A surface Hf atom (bonded to 6 O, and to O of the adsorbate; 1.3 Å below the adsorbate-free surface's top heavy atom) beside intact adsorbed MeOH on bare monoclinic-phase HfO2 (-111) substrate (at a coverage of 0.76/nm²) was studied in r²SCAN ΔSCF on r²SCAN+rVV10 geometries (remark: its lab check passed, but had no case like this; less sure for a transition metal in a compound), where its ΔBE(Hf 4f7/2) vs. the substrate peak equals 0.08 eV, its Hf 4f7/2 XPS shift due to initial-state effects, measured from the substrate's own peak equals -0.02 eV and its Hf 4f7/2 final-state shift vs. the substrate line equals 0.10 eV.
Within r²SCAN with a full core hole, an O atom (neighbours Ga at 1.87 Å (which has 4 O), Zn at 1.99 Å (4 O), Zn at 2.07 Å (4 O), Zn at 2.15 Å (6 O)) in amorphous InGaZnO4 generated with a cooling rate of 270 K/ps (quenched, defect-free, sample ID 4, 1 eV broadening applied, energy calibrant: measured ZnO peak) (remark: such values missed their lab check; a learned potential made the glass) is found to have an E_onset (O K-edge, σ = 0.25 Mb) of 532.41 eV, an E_centroid (O K-edge XAS, 528–548 eV) of 538.40 eV, an energy of the 1st of 2 peaks in the oxygen K-edge X-ray absorption spectrum of 535.3 eV and an absorption peak position E_peak at the O K edge (peak 2 of 2) of 537.3 eV.
Within r²SCAN-D4//ωB97X-D3(BJ), the gas-phase dissociative electron attachment e⁻ + HfBr(NMe2) → HfBr + NMe2⁻ (remark: not checked against measurements; the spin-orbit correction may lower a closed shell slightly too much) is found to have a thermochemical threshold at 0 K of 3.69 eV.
the gas-phase reaction SiH2Cl2 + HCl → SiHCl3 + H2 was studied in PBE0-D3(BJ)//ωB97X-D3(BJ), where its 298 K reaction enthalpy equals -80.9 kJ mol⁻¹.